First-principles data

an O vacancy with added S near the interface of amorphous Al2O3 on amorphous InGaZnO4, 0.7 Å into the amorphous InGaZnO4 from interface 2
functional: HSE
remark: one site in one model; shallow levels aren't counted; the passivant doesn't stay bonded at the defect; includes a wider rearrangement of the stack; a more oxidized form may be more stable; its depth differs with its charge
stable charge state at the a-InGaZnO4 VBM: 6 e

an O vacancy near the interface of amorphous SiO2 on amorphous InGaZnO4, 0.1 Å into the amorphous SiO2 from interface 2
functional: HSE
remark: one site in one model; shallow levels aren't counted; a nearby site is lower; a lower state of another sort isn't counted
stable charge state at the a-InGaZnO4 VBM: 2 e
most stable charge state when EF lies at the CBM of a-InGaZnO4: 0.00 e